DFT results

* α-cristobalite SiO2(101) slab with 4.9 single Si–OH groups per square nanometer of surface, reaction Sn-O-H* + ZrCl4 → Sn-O-ZrCl3* + HCl (next cycle's ligand exchange; following O-H* + SnCl4 → O-SnCl3* + HCl and then O-SnCl3* + H2O → O-SnCl2(OH)* + HCl and then O-SnCl2(OH)* + H2O → O-SnCl(OH)2* + HCl and then O-SnCl(OH)2* + H2O → O-Sn(OH)3* + HCl; the grafted Sn is bonded to one O and one OH of the surface), in-plane supercell area of 1.63 nm²: r2SCAN+rVV10 (remark: the starting surface has a lower form) length of the new Zr-O bond in the product 1.91 Å